TiVFe4 intermetallic in F-43m, cubic by a learned potential, which relaxed it where DFT didn't => average atomic volume at the MLIP-relaxed geometry 12.57 Å^3/atom, formation energy (MLIP relaxation, no DFT) -0.081 eV per atom, energy relative to competing phases after MLIP-only relaxation 76 meV/atom
potassium rhodium zinc phosphide (KRh4Zn2P2) in P4/mmm, tetragonal by the learned potential PET-MAD, at its own relaxed structure and not DFT's => average atomic volume at the MLIP-relaxed geometry 17.10 Å^3/atom, formation energy (MLIP relaxation, no DFT) -0.635 eV per atom, energy relative to competing phases after MLIP-only relaxation 44 meV/atom
cobalt iron vanadium oxide (CoFeVO5) in C2/c, monoclinic by a learned potential, which relaxed it where DFT didn't => average atomic volume at the MLIP-relaxed geometry 11.95 Å^3/atom, formation energy (MLIP relaxation, no DFT) -1.889 eV per atom, energy relative to competing phases after MLIP-only relaxation 53 meV/atom
Pt7Al8 intermetallic in R-3, rhombohedral by a learned potential, which relaxed it where DFT didn't => average atomic volume at the MLIP-relaxed geometry 15.65 Å^3/atom, formation energy (MLIP relaxation, no DFT) -0.908 eV per atom, energy relative to competing phases after MLIP-only relaxation 145 meV/atom
lithium aluminum sulfide (Li5AlS4) in I41/amd, tetragonal by a learned potential, which relaxed it where DFT didn't => average atomic volume at the MLIP-relaxed geometry 16.09 Å^3/atom, formation energy (MLIP relaxation, no DFT) -1.371 eV per atom, energy relative to competing phases after MLIP-only relaxation 176 meV/atom
rubidium manganese oxide (RbMn2O4) in Imma, orthorhombic by the learned potential PET-OMATPES, at its own relaxed structure and not DFT's => average atomic volume at the MLIP-relaxed geometry 13.76 Å^3/atom, formation energy (MLIP relaxation, no DFT) -1.901 eV per atom, energy relative to competing phases after MLIP-only relaxation 145 meV/atom
cerium rhenium boride (CeRe2B2) in Fddd, orthorhombic by the learned potential PET-OMATPES, at its own relaxed structure and not DFT's => average atomic volume at the MLIP-relaxed geometry 15.22 Å^3/atom, formation energy (MLIP relaxation, no DFT) -0.321 eV per atom, energy relative to competing phases after MLIP-only relaxation 110 meV/atom
yttrium manganese oxide (Y2Mn2O5) in P-4m2, tetragonal by a learned potential, which relaxed it where DFT didn't => average atomic volume at the MLIP-relaxed geometry 13.92 Å^3/atom, formation energy (MLIP relaxation, no DFT) -2.925 eV per atom, energy relative to competing phases after MLIP-only relaxation 199 meV/atom
potassium thallium lead sulfide (KTlPb2S3) in C2/m, monoclinic by a learned potential, which relaxed it where DFT didn't => average atomic volume at the MLIP-relaxed geometry 30.32 Å^3/atom, formation energy (MLIP relaxation, no DFT) -0.611 eV per atom, energy relative to competing phases after MLIP-only relaxation 29 meV/atom
Sb2S3 in Pnma by a learned potential, which relaxed it where DFT didn't => average atomic volume at the MLIP-relaxed geometry 27.16 Å^3/atom, formation energy (MLIP relaxation, no DFT) -0.214 eV per atom, energy relative to competing phases after MLIP-only relaxation 100 meV/atom
lithium scandium cadmium silicide (Li3Sc6Cd5Si4) in P-62m, hexagonal by the learned potential PET-MAD, at its own relaxed structure and not DFT's => average atomic volume at the MLIP-relaxed geometry 18.92 Å^3/atom, formation energy (MLIP relaxation, no DFT) -0.471 eV per atom, energy relative to competing phases after MLIP-only relaxation 101 meV/atom
La2GdO4Cl in P4/mmm by a learned potential, which relaxed it where DFT didn't => average atomic volume at the MLIP-relaxed geometry 18.08 Å^3/atom, formation energy (MLIP relaxation, no DFT) -3.556 eV per atom, energy relative to competing phases after MLIP-only relaxation 139 meV/atom
Ta2Ni3Pt intermetallic in P4mm, tetragonal by a learned potential, which relaxed it where DFT didn't => average atomic volume at the MLIP-relaxed geometry 13.73 Å^3/atom, formation energy (MLIP relaxation, no DFT) -0.421 eV per atom, energy relative to competing phases after MLIP-only relaxation 27 meV/atom
KLiMnO3 in Cmcm by the learned potential PET-OMATPES, at its own relaxed structure and not DFT's => average atomic volume at the MLIP-relaxed geometry 12.65 Å^3/atom, formation energy (MLIP relaxation, no DFT) -2.001 eV per atom, energy relative to competing phases after MLIP-only relaxation 108 meV/atom
CaSiB2O6 in P1, triclinic by the learned potential PET-MAD, at its own relaxed structure and not DFT's => average atomic volume at the MLIP-relaxed geometry 9.88 Å^3/atom, formation energy (MLIP relaxation, no DFT) -2.891 eV per atom, energy relative to competing phases after MLIP-only relaxation 85 meV/atom
Li2SiS3 in Cmmm, orthorhombic by a learned potential, which relaxed it where DFT didn't => average atomic volume at the MLIP-relaxed geometry 21.34 Å^3/atom, formation energy (MLIP relaxation, no DFT) -1.135 eV per atom, energy relative to competing phases after MLIP-only relaxation 114 meV/atom